First-principles data

Calculations on Au$_3$Ge$_4$ [C2/m] with r2SCAN yield a mean Bader basin volume (Au) of 22.9 Å³ and a mean Bader basin volume (Ge) of 17.9 Å³.
With r2SCAN, we obtain for Zn$_3$GaAlSe$_6$ [R3] a mean Bader basin volume (Zn) of 14.6 Å³, a mean Bader basin volume (Ga) of 14.5 Å³, a mean Bader basin volume (Al) of 6.5 Å³ and a mean Bader basin volume (Se) of 33.1 Å³.
With r2SCAN, we obtain for BiScO3 [C2/m] a mean Bader basin volume (Bi) of 19.7 Å³, a mean Bader basin volume (Sc) of 8.6 Å³ and a mean Bader basin volume (O) of 14.4 Å³.
With r2SCAN, we obtain for Ir$_3$Zn$_2$Ga [Cmmm] a mean Bader basin volume (Ir) of 17.7 Å³, a mean Bader basin volume (Zn) of 9.5 Å³ and a mean Bader basin volume (Ga) of 9.6 Å³.
Calculations on Sc$_2$HfAl$_3$ [Imma] with r2SCAN yield a mean Bader basin volume (Sc) of 12.6 Å³, a mean Bader basin volume (Hf) of 18.8 Å³ and a mean Bader basin volume (Al) of 23.4 Å³.
Calculations on PdInTeO$_6$ [P4$_2$nm] with r2SCAN yield a mean Bader basin volume (Pd) of 12.5 Å³, a mean Bader basin volume (In) of 11.2 Å³, a mean Bader basin volume (Te) of 8.9 Å³ and a mean Bader basin volume (O) of 12.5 Å³.
With r2SCAN, we obtain for Pd$_5$Pt$_6$Ag [Immm] a mean Bader basin volume (Pd) of 14.0 Å³, a mean Bader basin volume (Pt) of 16.5 Å³ and a mean Bader basin volume (Ag) of 13.7 Å³.
Calculations on TiSnNbO6 [P-31c] with r2SCAN+U yield a mean Bader basin volume (Ti) of 7.0 Å³, a mean Bader basin volume (Sn) of 11.2 Å³, a mean Bader basin volume (Nb) of 9.2 Å³ and a mean Bader basin volume (O) of 12.6 Å³.
With r2SCAN, we obtain for Ti2Ni3Al [Cmmm] a mean Bader basin volume (Ti) of 9.5 Å³, a mean Bader basin volume (Ni) of 16.6 Å³ and a mean Bader basin volume (Al) of 8.8 Å³.
Calculations on BiHNa2Sr [#123] with r2SCAN+rVV10 yield a mean Bader basin volume (Na) of 10.6 Å³, a mean Bader basin volume (Sr) of 21.3 Å³, a mean Bader basin volume (Bi) of 63.6 Å³ and a mean Bader basin volume (H) of 15.9 Å³.
Calculations on Na2Ag2NpTe4 [C2/m] with r2SCAN+rVV10 yield a mean Bader basin volume (Na) of 10.6 Å³, a mean Bader basin volume (Ag) of 21.6 Å³, a mean Bader basin volume (Np) of 21.9 Å³ and a mean Bader basin volume (Te) of 42.5 Å³.
With r2SCAN, we obtain for Ca$_2$Zn$_5$Al$_3$ [P$\bar{4}$m2] a mean Bader basin volume (Ca) of 14.6 Å³, a mean Bader basin volume (Zn) of 20.8 Å³ and a mean Bader basin volume (Al) of 19.9 Å³.
With r2SCAN+rVV10, we obtain for Cd$_4$MnTe$_5$ [I$\bar{4}$] a mean Bader basin volume (Cd) of 24.5 Å³, a mean Bader basin volume (Mn) of 17.5 Å³ and a mean Bader basin volume (Te) of 44.6 Å³.
Calculations on C4H10N12O2 [Cc] with r2SCAN+rVV10 yield a mean Bader basin volume (C) of 6.4 Å³, a mean Bader basin volume (H) of 3.0 Å³, a mean Bader basin volume (O) of 13.6 Å³ and a mean Bader basin volume (N) of 13.8 Å³.
Calculations on Mg$_2$Ag$_3$ [C2/m] with r2SCAN yield a mean Bader basin volume (Mg) of 6.5 Å³ and a mean Bader basin volume (Ag) of 25.3 Å³.
With r2SCAN+rVV10, we obtain for TaW2Se4S2 [R3m] a mean Bader basin volume (Ta) of 12.5 Å³, a mean Bader basin volume (W) of 14.3 Å³, a mean Bader basin volume (Se) of 23.7 Å³ and a mean Bader basin volume (S) of 23.0 Å³.
Calculations on Zr$_8$Sn [I4/mmm] with r2SCAN yield a mean Bader basin volume (Zr) of 21.9 Å³ and a mean Bader basin volume (Sn) of 30.4 Å³.
Calculations on Fr$_2$Au$_2$Tl [C2/c] with r2SCAN yield a mean Bader basin volume (Fr) of 42.2 Å³, a mean Bader basin volume (Au) of 34.9 Å³ and a mean Bader basin volume (Tl) of 35.7 Å³.
With r2SCAN, we obtain for ZrAu2Zn6 [C2/m] a mean Bader basin volume (Zr) of 14.4 Å³, a mean Bader basin volume (Au) of 22.3 Å³ and a mean Bader basin volume (Zn) of 13.8 Å³.
With r2SCAN, we obtain for Ag5AuZn4 [C2/m] a mean Bader basin volume (Ag) of 18.4 Å³, a mean Bader basin volume (Au) of 19.9 Å³ and a mean Bader basin volume (Zn) of 13.7 Å³.
With r2SCAN, we obtain for Mn$_2$MoGa [P4/mmm] a mean Bader basin volume (Mn) of 12.4 Å³, a mean Bader basin volume (Mo) of 16.9 Å³ and a mean Bader basin volume (Ga) of 16.3 Å³.
Calculations on CaSeO3 [P21/c] with r2SCAN yield a mean Bader basin volume (Ca) of 12.0 Å³, a mean Bader basin volume (Se) of 14.3 Å³ and a mean Bader basin volume (O) of 14.9 Å³.
With r2SCAN, we obtain for La$_2$PtCu [P2$_1$/m] a mean Bader basin volume (La) of 23.8 Å³, a mean Bader basin volume (Pt) of 30.5 Å³ and a mean Bader basin volume (Cu) of 22.8 Å³.
With r2SCAN, we obtain for Y$_2$Sc$_2$O [P4/mmm] a mean Bader basin volume (Y) of 22.3 Å³, a mean Bader basin volume (Sc) of 25.7 Å³ and a mean Bader basin volume (O) of 13.4 Å³.
Calculations on BaSr2In2O6 [I4/mmm] with r2SCAN yield a mean Bader basin volume (Ba) of 23.1 Å³, a mean Bader basin volume (Sr) of 18.1 Å³, a mean Bader basin volume (In) of 13.2 Å³ and a mean Bader basin volume (O) of 15.9 Å³.
Calculations on BaCd2P2 [P-3m1] with r2SCAN+rVV10 yield a mean Bader basin volume (Ba) of 26.6 Å³, a mean Bader basin volume (Cd) of 21.2 Å³ and a mean Bader basin volume (P) of 28.9 Å³.
Calculations on LiPbCeSe$_3$ [P2$_1$/m] with r2SCAN+rVV10 yield a mean Bader basin volume (Li) of 3.5 Å³, a mean Bader basin volume (Pb) of 25.7 Å³, a mean Bader basin volume (Ce) of 21.7 Å³ and a mean Bader basin volume (Se) of 35.6 Å³.
Calculations on VW$_2$Al$_8$ [C2/m] with r2SCAN yield a mean Bader basin volume (V) of 14.8 Å³, a mean Bader basin volume (W) of 32.3 Å³ and a mean Bader basin volume (Al) of 10.4 Å³.
With r2SCAN, we obtain for La2NiCu3Si4 [P-4m2] a mean Bader basin volume (La) of 20.3 Å³, a mean Bader basin volume (Ni) of 14.5 Å³, a mean Bader basin volume (Cu) of 14.2 Å³ and a mean Bader basin volume (Si) of 17.6 Å³.
Calculations on Zn$_3$Ga$_4$Al [R$\bar{3}$m] with r2SCAN yield a mean Bader basin volume (Zn) of 16.0 Å³, a mean Bader basin volume (Ga) of 19.3 Å³ and a mean Bader basin volume (Al) of 14.0 Å³.
With r2SCAN, we obtain for WPd$_6$Ag [P4/mmm] a mean Bader basin volume (W) of 13.7 Å³, a mean Bader basin volume (Pd) of 15.3 Å³ and a mean Bader basin volume (Ag) of 15.5 Å³.
Calculations on Ag$_6$ZnF$_{12}$ [R$\bar{3}$] with r2SCAN yield a mean Bader basin volume (Ag) of 16.9 Å³, a mean Bader basin volume (Zn) of 8.4 Å³ and a mean Bader basin volume (F) of 13.3 Å³.